harmonic transition-state theory on r2SCAN+rVV10//rev-vdW-DF2 predicts that the reaction H₂* + Cl* → HCl* + H* on Rh(211) precovered with 5.6 Cl per nm² (simulation cell of 1.07 nm² in the surface plane) (remark: the same calculation in rev-vdW-DF2 missed its lab check on clean surfaces' barriers; the slab's lower magnetic state isn't used) has a lg(k_f/s⁻¹) at 200 °C, site-normalised, unit coverages of 2.3, a lg(k_f/s⁻¹) at 300 °C, site-normalised, unit coverages of 4.2, a lg(k_f/s⁻¹) at 400 °C, site-normalised, unit coverages of 5.5 and a log10 of the reverse rate constant in s⁻¹ at 300 °C, per site at unit coverages of 5.6.

harmonic transition-state theory on r2SCAN+rVV10//rev-vdW-DF2 predicts that the surface reaction Ta(CH₃OH)(CH₃O)₃N* → Ta(CH₃O)₃N* + CH₃OH* on the N termination of ε-phase TaN(101̄1) (remark: the same calculation in rev-vdW-DF2 missed its lab check on barriers) has a log10 of the forward rate coefficient in s⁻¹ at 200 °C of 11.2, a log10 of the forward rate coefficient in s⁻¹ at 300 °C of 11.8, a log10 of the forward rate coefficient in s⁻¹ at 400 °C of 12.2 and a log10 of the reverse rate constant in s⁻¹ at 300 °C, per site at unit coverages of 3.4.

harmonic transition-state theory on RPBE//rev-vdW-DF2 gives the loss of one O atom from adsorbed HCO to the Al/Ru-terminated RuAl(110) surface, leaving CH* and O* a log10 of the forward rate coefficient in s⁻¹ at 200 °C of 7.2, a log10 of the forward rate coefficient in s⁻¹ at 300 °C of 8.2, a log10 of the forward rate coefficient in s⁻¹ at 400 °C of 9.0 and a log10 of the reverse rate constant in s⁻¹ at 300 °C, per site at unit coverages of 1.3.

harmonic transition-state theory on RPBE//rev-vdW-DF2 gives Zn–I bond scission of ZnI* to Zn* + I* over Mo(110) (remark: a bond is so stretched that an adsorbate may be little more than its pieces) a log10 of the forward rate coefficient in s⁻¹ at 200 °C of 12.2, a log10 of the forward rate coefficient in s⁻¹ at 300 °C of 12.2 and a log10 of the forward rate coefficient in s⁻¹ at 400 °C of 12.2.